Q: What does HSE06 give for Cu2MnSiSe4 (I-42m)?
A: The lowest optical phonon at the zone centre (negative if imaginary) is 57.31 cm⁻¹.

Q: What does PET-OMat-S (machine-learned potential) give for CdHg$_2$ZnTe$_4$ (P-4m2) (under biaxial strain of +1% in the (110) plane)?
A: The lowest optical phonon at the zone centre (negative if imaginary) is 23.77 cm⁻¹.